Relaxed structures from a DFT study of Na on Cd's site at the Te core of the 30° Shockley partial in CdTe (F-43m)

They can include metastable forms and reference structures, such as a clean host or a free molecule. Learned potentials proposed many of the starting structures, and made any amorphous part.

The defect in the dipole's cell (Cd287NaTe288, charge +1), relaxed in r2SCAN:
576
Lattice="24.8616 -22.7179 1.0841 23.4425 22.7179 -1.3517 0 0 18.5481" pbc="T T T"
Te 14.397 10.874 -0.666
Cd 33.172 11.833 -0.656
Cd 17.092 11.776 -0.561
Te 27.88 7.078 -0.454
Cd 22.468 7.992 -0.455
Cd 30.535 8.042 -0.525
Te 22.479 10.841 -0.488
Te 30.511 10.869 -0.544
Cd 25.152 11.792 -0.484
Te 17.129 14.641 -0.55
Te 25.176 14.635 -0.454
Cd 19.822 15.564 -0.467
Cd 27.849 15.596 -0.492
Cd 27.949 4.247 -0.362
Te 19.894 18.417 -0.38
Te 27.903 18.434 -0.399
Cd 22.589 19.378 -0.354
Cd 25.484 0.465 -0.158
Cd 33.463 0.511 -0.145
Cd 31.09 -3.349 0.096
Te 36.621 -4.193 0.197
Te 17.764 -8.045 0.339
Cd 36.599 -7.078 0.315
Cd 14.986 -3.319 0.324
Cd 12.41 -7.167 0.619
Cd 39.334 -3.38 0.608
Te 12.379 -4.363 0.734
Te 9.725 -8.068 0.753
Cd 7.137 -3.32 0.889
Te 39.598 -0.502 0.92
Te 47.629 -0.496 0.884
Cd 44.973 0.465 0.932
Te 7.274 -0.481 1.065
Cd 4.626 0.502 1.106
Te 4.862 3.33 1.337
Cd 39.956 4.367 1.328
Cd 7.561 4.273 1.38
Te 7.662 7.117 1.44
Te 39.934 7.168 1.41
Cd 10.383 7.996 1.522
Cd 37.228 0.751 1.567
Te 13.141 3.223 1.596
Te 37.254 3.506 1.641
Cd 34.534 8.108 1.635
Cd 13.064 11.821 1.639
Te 15.758 7.055 1.704
Te 34.531 10.919 1.654
Cd 15.831 4.191 1.804
Te 31.895 7.105 1.791
Cd 18.442 7.976 1.794
Te 18.445 10.838 1.764
Te 26.502 10.858 1.834
Cd 21.124 11.776 1.824
Cd 29.169 11.816 1.781
Te 21.162 14.628 1.85
Te 29.18 14.649 1.82
Cd 31.928 4.284 1.87
Te 23.853 7.073 1.87
Cd 26.519 8.021 1.861
Cd 23.844 15.581 1.867
Cd 26.596 19.402 1.931
Te 21.304 3.288 1.973
Te 29.301 3.287 1.965
Cd 23.961 4.236 1.984
Te 23.915 18.426 1.957
Cd 13.63 0.415 2.097
Cd 21.454 0.459 2.129
Te 18.802 -0.535 2.162
Te 26.841 -0.495 2.172
Te 34.855 -0.5 2.185
Cd 29.494 0.461 2.162
Cd 24.411 -18.448 2.449
Te 24.366 -4.258 2.363
Te 32.488 -4.263 2.429
Cd 19.011 -3.348 2.429
Cd 27.038 -3.327 2.357
Te 21.727 -19.422 2.52
Te 24.481 -15.612 2.529
Cd 27.168 -14.66 2.501
Te 27.181 -11.818 2.516
Cd 29.868 -10.885 2.531
Te 21.78 -8.035 2.529
Te 29.85 -8.035 2.482
Cd 24.453 -7.093 2.47
Cd 32.538 -7.125 2.539
Cd 35.179 -3.367 2.478
Cd 19.178 -14.621 2.624
Te 35.246 -11.854 2.61
Cd 21.825 -10.864 2.561
Te 16.359 -4.302 2.603
Te 19.146 -11.802 2.667
Te 37.943 -8.025 2.652
Cd 16.42 -7.119 2.667
Cd 40.647 -7.148 2.85
Cd 13.776 -10.899 2.853
Te 13.764 -8.086 2.917
Te 40.704 -4.279 2.927
Cd 43.42 -3.366 3.023
Cd 8.408 -7.108 3.082
Cd 11.104 -3.294 3.059
Te 8.438 -4.282 3.19
Te 43.608 -0.516 3.234
Cd 40.993 0.509 3.245
Te 11.171 -0.481 3.263
Te 3.342 -0.475 3.448
Cd 8.569 0.563 3.373
Cd 0.676 0.473 3.48
Te 41.191 3.313 3.631
Te 8.958 3.361 3.678
Cd 38.595 8.095 3.745
Cd 11.724 4.234 3.827
Te 11.704 7.082 3.879
Te 35.905 7.201 3.942
Cd 35.858 4.405 3.975
Cd 14.41 7.98 4.013
Te 14.407 10.852 3.963
Cd 33.177 11.845 3.982
Te 19.814 7.082 4.14
Cd 30.535 8.047 4.112
Te 22.479 10.852 4.149
Te 30.517 10.874 4.094
Cd 17.097 11.768 4.079
Te 17.128 14.631 4.086
Cd 27.854 15.606 4.145
Te 17.23 3.3 4.172
Te 33.284 3.317 4.194
Cd 19.901 4.244 4.25
Te 27.88 7.079 4.182
Cd 22.494 8.007 4.185
Cd 25.154 11.8 4.153
Te 25.179 14.642 4.183
Cd 19.821 15.556 4.169
Te 27.917 18.445 4.239
Te 25.309 3.287 4.314
Cd 27.96 4.248 4.283
Te 19.889 18.409 4.255
Cd 22.583 19.37 4.279
Te 14.941 -0.509 4.52
Te 22.813 -0.489 4.472
Te 30.857 -0.509 4.494
Cd 17.559 0.505 4.493
Cd 25.476 0.456 4.478
Cd 33.47 0.512 4.494
Te 28.412 -4.263 4.686
Cd 23.015 -3.315 4.68
Cd 31.091 -3.347 4.731
Te 25.722 -19.408 4.764
Cd 20.432 -18.437 4.843
Cd 28.41 -18.442 4.751
Te 28.5 -15.602 4.818
Cd 23.156 -14.653 4.849
Cd 31.199 -14.667 4.849
Cd 25.835 -10.875 4.831
Te 25.805 -8.036 4.791
Cd 28.483 -7.106 4.792
Te 20.355 -4.276 4.755
Te 36.619 -4.194 4.834
Te 20.475 -15.609 4.934
Te 23.156 -11.82 4.876
Te 31.215 -11.816 4.856
Cd 33.916 -10.911 4.93
Te 33.914 -8.04 4.867
Cd 20.434 -7.104 4.855
Cd 15.036 -3.303 4.919
Cd 17.805 -10.865 4.996
Te 17.764 -8.044 4.989
Cd 36.594 -7.079 4.954
Te 15.131 -11.811 5.16
Cd 12.421 -7.138 5.24
Cd 39.333 -3.381 5.246
Te 12.418 -4.324 5.328
Te 9.738 -8.053 5.389
Cd 7.149 -3.294 5.519
Te 47.609 -0.502 5.508
Te 39.603 -0.504 5.561
Cd 44.958 0.466 5.562
Te 7.37 -0.46 5.741
Cd 12.498 0.396 5.674
Cd 4.697 0.492 5.78
Te 4.905 3.328 5.97
Cd 7.619 4.262 6.007
Cd 39.959 4.364 5.967
Te 7.669 7.108 6.091
Te 39.937 7.166 6.05
Cd 37.235 0.751 6.21
Te 13.019 3.204 6.154
Cd 10.389 7.979 6.227
Te 37.256 3.506 6.281
Cd 34.536 8.112 6.27
Te 34.535 10.923 6.289
Cd 13.067 11.808 6.269
Cd 15.734 4.12 6.418
Te 15.729 7 6.355
Te 31.897 7.107 6.426
Te 18.432 10.817 6.407
Cd 29.169 11.819 6.416
Cd 31.936 4.286 6.508
Te 23.854 7.074 6.511
Cd 18.411 7.953 6.453
Cd 26.522 8.021 6.499
Te 26.501 10.858 6.47
Cd 21.114 11.76 6.467
Te 21.154 14.614 6.488
Te 29.183 14.653 6.455
Cd 23.834 15.571 6.505
Te 21.265 3.294 6.586
Te 29.312 3.285 6.606
Cd 23.931 4.237 6.613
Te 23.903 18.416 6.592
Cd 26.584 19.389 6.562
Te 18.838 -0.505 6.826
Te 26.841 -0.497 6.809
Te 34.858 -0.496 6.825
Cd 21.492 0.469 6.799
Cd 29.494 0.458 6.799
Te 24.374 -4.264 7.002
Cd 27.045 -3.329 6.998
Cd 24.397 -18.445 7.08
Cd 27.159 -14.652 7.131
Te 29.847 -8.029 7.118
Cd 24.457 -7.098 7.11
Te 32.487 -4.258 7.065
Cd 35.178 -3.362 7.114
Cd 18.993 -3.334 7.065
Te 21.717 -19.422 7.154
Te 24.475 -15.61 7.163
Te 27.175 -11.812 7.152
Cd 21.829 -10.869 7.203
Cd 29.861 -10.877 7.164
Te 21.785 -8.04 7.172
Cd 32.534 -7.118 7.168
Cd 19.18 -14.624 7.264
Te 35.249 -11.867 7.261
Te 19.149 -11.805 7.306
Te 37.944 -8.036 7.284
Cd 16.418 -7.089 7.308
Te 16.34 -4.271 7.258
Cd 13.776 -10.879 7.486
Te 13.76 -8.065 7.548
Cd 40.646 -7.152 7.485
Te 40.705 -4.283 7.563
Cd 8.411 -7.1 7.717
Cd 43.422 -3.367 7.66
Cd 11.136 -3.341 7.666
Te 8.451 -4.271 7.82
Te 43.616 -0.517 7.877
Cd 41 0.508 7.886
Te 11.41 -0.562 8.042
Te 3.296 -0.486 8.05
Cd 0.64 0.479 8.099
Cd 8.72 0.493 8.095
Te 8.975 3.31 8.329
Te 41.194 3.312 8.271
Cd 38.593 8.099 8.379
Cd 11.754 4.074 8.536
Te 11.72 6.973 8.539
Cd 35.858 4.407 8.613
Te 35.904 7.203 8.579
Te 14.402 10.84 8.594
Cd 33.171 11.833 8.617
Cd 14.394 7.968 8.669
Cd 30.535 8.042 8.748
Te 30.511 10.869 8.729
Cd 17.091 11.765 8.721
Te 17.127 14.629 8.722
Te 17.154 3.27 8.768
Te 33.285 3.318 8.835
Te 19.795 7.049 8.782
Te 27.88 7.077 8.819
Cd 22.473 7.988 8.825
Te 22.471 10.836 8.787
Cd 25.146 11.788 8.789
Te 25.172 14.631 8.819
Cd 19.819 15.557 8.806
Cd 27.846 15.594 8.78
Te 25.306 3.288 8.933
Cd 19.844 4.2 8.878
Cd 27.956 4.247 8.913
Te 19.893 18.411 8.893
Te 27.9 18.432 8.871
Cd 22.587 19.374 8.918
Te 14.679 -0.59 9.065
Te 22.836 -0.492 9.123
Te 30.855 -0.511 9.134
Cd 17.375 0.458 9.059
Cd 25.494 0.46 9.122
Cd 33.467 0.512 9.132
Te 28.414 -4.265 9.328
Cd 23.018 -3.321 9.314
Te 25.714 -19.406 9.389
Cd 28.4 -18.437 9.353
Te 28.489 -15.597 9.446
Te 25.807 -8.036 9.434
Cd 28.487 -7.109 9.435
Te 20.357 -4.272 9.381
Cd 31.093 -3.349 9.373
Cd 20.436 -18.438 9.485
Cd 23.161 -14.656 9.491
Cd 31.179 -14.649 9.475
Te 23.159 -11.822 9.519
Te 31.21 -11.802 9.486
Cd 25.839 -10.876 9.476
Te 33.912 -8.021 9.499
Cd 20.433 -7.099 9.491
Te 36.62 -4.19 9.468
Te 20.478 -15.61 9.574
Cd 17.804 -10.863 9.63
Cd 33.906 -10.883 9.555
Te 17.763 -8.042 9.62
Cd 36.596 -7.073 9.582
Cd 14.983 -3.335 9.611
Te 15.128 -11.806 9.791
Cd 12.406 -7.163 9.885
Cd 39.334 -3.38 9.881
Te 9.723 -8.068 10.025
Te 12.368 -4.358 9.996
Cd 7.133 -3.319 10.153
Te 39.599 -0.503 10.195
Te 47.628 -0.499 10.158
Cd 44.974 0.464 10.206
Te 7.265 -0.48 10.322
Cd 4.617 0.502 10.368
Te 4.857 3.331 10.587
Cd 7.553 4.278 10.599
Cd 39.958 4.367 10.604
Te 7.658 7.121 10.702
Te 39.934 7.169 10.685
Cd 37.231 0.752 10.844
Cd 10.375 8.012 10.814
Te 13.131 3.221 10.911
Te 37.256 3.507 10.918
Cd 34.534 8.109 10.908
Te 34.531 10.92 10.927
Cd 13.064 11.827 10.891
Te 15.755 7.061 11.001
Te 18.444 10.842 11.045
Cd 15.819 4.194 11.112
Cd 31.928 4.284 11.146
Te 23.85 7.069 11.147
Te 31.895 7.105 11.064
Cd 18.438 7.981 11.105
Cd 26.516 8.016 11.135
Te 26.498 10.853 11.106
Cd 21.125 11.776 11.105
Cd 29.165 11.81 11.054
Te 21.162 14.628 11.124
Te 29.172 14.643 11.093
Cd 23.844 15.581 11.142
Te 21.269 3.292 11.192
Te 29.302 3.286 11.242
Cd 23.932 4.23 11.234
Te 23.915 18.426 11.23
Cd 26.597 19.403 11.202
Te 18.754 -0.508 11.391
Cd 13.655 0.419 11.447
Cd 21.416 0.465 11.393
Cd 29.495 0.46 11.439
Te 26.843 -0.496 11.455
Te 34.858 -0.499 11.462
Te 24.369 -4.259 11.645
Cd 27.041 -3.328 11.636
Cd 24.411 -18.448 11.721
Cd 24.455 -7.093 11.749
Te 32.49 -4.262 11.705
Cd 18.994 -3.32 11.685
Te 21.727 -19.423 11.793
Te 24.481 -15.613 11.804
Cd 27.168 -14.66 11.776
Te 27.183 -11.818 11.793
Cd 21.827 -10.865 11.839
Cd 29.87 -10.885 11.812
Te 21.782 -8.036 11.808
Te 29.852 -8.035 11.76
Cd 32.539 -7.124 11.816
Cd 35.181 -3.367 11.753
Cd 19.178 -14.621 11.9
Te 19.147 -11.802 11.942
Te 35.243 -11.842 11.876
Te 37.944 -8.02 11.914
Cd 16.416 -7.112 11.947
Te 16.352 -4.293 11.892
Cd 13.775 -10.894 12.125
Cd 40.648 -7.146 12.121
Te 13.76 -8.081 12.185
Te 40.705 -4.278 12.199
Cd 43.422 -3.365 12.295
Cd 11.085 -3.322 12.334
Cd 8.399 -7.118 12.356
Te 8.419 -4.293 12.46
Te 11.133 -0.51 12.465
Te 43.611 -0.515 12.509
Cd 40.995 0.51 12.519
Cd 8.545 0.562 12.642
Te 3.346 -0.475 12.718
Cd 0.679 0.473 12.752
Te 41.194 3.314 12.906
Te 8.879 3.362 12.918
Cd 38.593 8.097 13.019
Cd 11.624 4.245 13.102
Te 11.712 7.096 13.142
Te 35.904 7.201 13.216
Te 14.401 10.896 13.221
Cd 35.857 4.406 13.25
Cd 14.424 8.03 13.327
Cd 33.175 11.843 13.255
Te 17.233 3.326 13.402
Te 19.822 7.084 13.428
Cd 30.532 8.044 13.385
Te 22.486 10.857 13.424
Te 30.515 10.871 13.367
Cd 17.098 11.782 13.361
Cd 25.159 11.803 13.427
Te 17.132 14.646 13.359
Cd 19.825 15.565 13.443
Cd 27.855 15.607 13.419
Te 33.283 3.317 13.47
Cd 19.867 4.232 13.486
Te 27.877 7.076 13.455
Cd 22.49 8.011 13.463
Te 25.181 14.645 13.457
Te 19.893 18.417 13.529
Te 27.913 18.446 13.513
Te 25.287 3.291 13.571
Cd 27.941 4.244 13.551
Cd 22.588 19.375 13.553
Te 22.787 -0.478 13.736
Cd 25.453 0.461 13.746
Cd 17.519 0.564 13.725
Te 30.857 -0.51 13.771
Cd 33.47 0.512 13.77
Cd 23.001 -3.303 13.949
Te 14.893 -0.468 13.887
Te 25.726 -19.408 14.033
Cd 28.416 -18.444 14.013
Te 20.342 -4.262 14.012
Te 28.413 -4.264 13.965
Cd 31.093 -3.348 14.008
Cd 20.437 -18.438 14.118
Te 28.504 -15.604 14.09
Cd 23.159 -14.655 14.126
Cd 31.205 -14.675 14.124
Te 31.222 -11.821 14.13
Cd 25.838 -10.876 14.11
Te 25.807 -8.037 14.069
Te 33.917 -8.04 14.141
Cd 20.429 -7.09 14.124
Cd 28.486 -7.107 14.071
Te 36.621 -4.195 14.107
Te 20.477 -15.61 14.208
Te 23.159 -11.821 14.153
Cd 33.923 -10.911 14.208
Cd 36.598 -7.081 14.224
Cd 15.023 -3.26 14.198
Cd 17.804 -10.865 14.269
Te 17.763 -8.044 14.262
Te 15.128 -11.808 14.433
Cd 12.419 -7.139 14.512
Cd 39.335 -3.38 14.519
Te 12.414 -4.327 14.601
Te 9.736 -8.056 14.662
Cd 7.146 -3.296 14.793
Te 39.603 -0.502 14.834
Te 47.616 -0.498 14.783
Cd 44.963 0.468 14.836
Cd 12.309 0.378 14.915
Te 7.369 -0.464 15.02
Cd 4.699 0.491 15.055
Te 4.887 3.326 15.244
Cd 39.959 4.365 15.241
Cd 7.6 4.257 15.284
Te 39.936 7.167 15.323
Te 12.796 3.121 15.369
Te 7.677 7.104 15.365
Cd 37.234 0.751 15.483
Cd 10.404 7.97 15.498
Cd 34.534 8.11 15.544
Cd 13.07 11.819 15.544
Te 37.256 3.506 15.555
Te 15.74 7.066 15.61
Te 34.532 10.922 15.563
Te 31.894 7.105 15.7
Cd 18.381 7.99 15.719
Te 18.454 10.854 15.681
Te 26.502 10.857 15.744
Cd 21.131 11.784 15.741
Cd 29.169 11.815 15.69
Te 29.178 14.648 15.73
Te 21.253 3.307 15.847
Na 15.613 4.038 15.812
Cd 31.926 4.284 15.78
Te 23.856 7.074 15.785
Cd 26.521 8.02 15.774
Te 21.164 14.634 15.762
Cd 23.845 15.582 15.78
Cd 26.59 19.395 15.84
Te 29.3 3.285 15.874
Cd 23.915 4.234 15.881
Te 23.909 18.426 15.868
Te 18.806 -0.498 16.069
Te 26.829 -0.493 16.074
Te 34.86 -0.499 16.099
Cd 21.453 0.485 16.063
Cd 29.484 0.459 16.069
Te 24.364 -4.257 16.27
Te 32.49 -4.26 16.34
Cd 18.982 -3.317 16.326
Cd 27.036 -3.324 16.269
Te 21.724 -19.421 16.429
Cd 24.407 -18.447 16.355
Te 24.48 -15.612 16.438
Cd 27.165 -14.658 16.407
Te 27.182 -11.816 16.427
Cd 29.869 -10.884 16.44
Te 21.78 -8.034 16.44
Te 29.852 -8.035 16.394
Cd 24.453 -7.092 16.382
Cd 32.539 -7.122 16.445
Cd 35.181 -3.367 16.389
Cd 19.181 -14.625 16.537
Te 35.255 -11.87 16.536
Cd 21.827 -10.863 16.474
Te 16.335 -4.273 16.522
Te 19.15 -11.806 16.578
Te 37.945 -8.024 16.559
Cd 16.413 -7.087 16.579
Cd 13.773 -10.879 16.76
Te 13.756 -8.065 16.823
Cd 40.648 -7.144 16.76
Te 40.707 -4.276 16.838
Cd 11.124 -3.383 16.949
Cd 43.424 -3.362 16.934
Cd 8.406 -7.111 16.992
Te 8.435 -4.285 17.098
Te 43.618 -0.513 17.15
Cd 41 0.509 17.159
Te 11.389 -0.614 17.342
Te 3.305 -0.482 17.332
Cd 0.647 0.48 17.376
Cd 8.726 0.485 17.377
Te 41.195 3.313 17.543
Te 8.907 3.303 17.629
Cd 38.591 8.098 17.652
Cd 11.684 4.06 17.753
Te 11.737 6.966 17.808
Cd 35.854 4.406 17.885
Te 35.902 7.202 17.853
Cd 14.417 8.004 17.883
Te 19.803 7.046 18.036
Te 33.28 3.317 18.105
Te 17.279 3.206 18.172
Te 25.297 3.293 18.207
Cd 19.896 4.19 18.198
Te 14.701 -0.585 18.289
Te 22.827 -0.486 18.38
Te 30.85 -0.511 18.403
Cd 17.44 0.437 18.385
Cd 28.41 -18.441 18.643
Te 20.349 -4.266 18.645
Te 28.41 -4.264 18.597
Cd 23.008 -3.314 18.584
Te 25.719 -19.405 18.669
Te 28.495 -15.601 18.724
Cd 25.839 -10.876 18.746
Te 25.805 -8.036 18.703
Cd 28.485 -7.109 18.705
Cd 20.438 -18.438 18.758
Te 20.479 -15.61 18.848
Cd 23.162 -14.655 18.763
Cd 31.189 -14.661 18.751
Te 23.159 -11.82 18.789
Te 31.217 -11.811 18.764
Cd 33.915 -10.891 18.832
Te 33.915 -8.027 18.776
Cd 20.43 -7.093 18.759
Cd 17.803 -10.866 18.902
Te 15.127 -11.807 19.065
